Calculated properties

an O vacancy near the interface of amorphous HfO2 on amorphous In3GaZn2O8 (2.5 Å into the amorphous In3GaZn2O8 from interface 1, at a site bonded to 3 In + 1 Zn) was studied in TASK (remark: one site in one model; the glass itself may hold the carrier; a lower structure may be missing; the same calculation in HSE06 missed its lab check), where its +2/0 trap level above the valence band edge of amorphous In3GaZn2O8 equals 1.56 eV.
The reaction S-S + HF → S-F + H-S of one molecule with one S-S bond in GeS2 in non-crystalline form (at one 2.06 Å bond picked for a low transition state, with the attacked S bonded to 2 S, and the leaving S to 1 S and 1 Ge at an angle of 96° to the bond, with the molecule beside it, before it reacts) was studied in r2SCAN+rVV10 (remark: a learned potential made the glass), where its Bader charge on the attacked S atom equals 0.04 e, its net Bader charge on the departing S equals -0.38 e, its q_Bader(F of the molecule) equals -0.79 e and its net atomic charge of the transferred H from Bader analysis equals 0.74 e.
Within RPBE//rev-vdW-DF2, the reaction Ru(cod)(CO)3(g) + 19 O3(g) → Ru(s) + 11 CO2(g) + 6 H2(g) + 19 O2(g) (cod: 1,5-cyclooctadiene) (remark: this method missed its lab check, putting depositions too far uphill) is found to have a reaction energy (electronic) of -66.21 eV, a reaction free energy at 200 °C with each gas at 1 bar of -77.34 eV, a reaction free energy at 300 °C with each gas at 1 bar of -79.50 eV and a reaction free energy at 400 °C with each gas at 1 bar of -81.63 eV.
Within DFT-LDA, 4-layer WSe2 with AbA BcB CbC BcB stacking (site order: bottom to top, uppercase = anion) (remark: not checked against measurements; the LDA lacks long-range dispersion) is found to have an interlayer binding energy per unit area per interface of 13.11 meV/Å^2.
Al(N(CH3)2)2I on Al-terminated Al3Ta(110) was studied in detailed balance with unit sticking on optB88-vdW//rev-vdW-DF2 (remark: the same calculation in rev-vdW-DF2 missed its lab check on binding energies), where its lg(k_des/s⁻¹) at T = 200 °C equals -13.4, its lg(k_des/s⁻¹) at T = 300 °C equals -7.6 and its lg(k_des/s⁻¹) at T = 400 °C equals -3.5.
the reaction Mo(NH3)(Cp)* → Mo(Cp)* + NH3* on Mo/N-terminated β-Mo2N(001) was studied in RPBE//rev-vdW-DF2 (remark: this method puts whole depositions too far uphill; the program warned about an electronic state), where its reaction energy with each species adsorbed separately equals -0.98 eV.
the gas-phase reaction Al(MeCp)(CH3)2 → Al(CH3)2 + MeCp was studied in r2SCAN+rVV10//PBE0-D3(BJ) (remark: not checked against measurements), where its ΔH_rxn at 298 K equals 311.0 kJ mol⁻¹.
Within r2SCAN+rVV10, erbium-doped Hf0.5Zr0.5O2, monoclinic P21/c polymorph, 18.8% cation-site substitution, 4.69% of O sites vacant as compensation (zero pressure, one Hf13Zr13Er6O61 SQS) is found to have an average Bader charge per Er atom of 2.21 e, an average Bader charge per Hf atom of 2.72 e, an average Bader charge per Zr atom of 2.66 e and an average Bader charge per O atom of -1.36 e.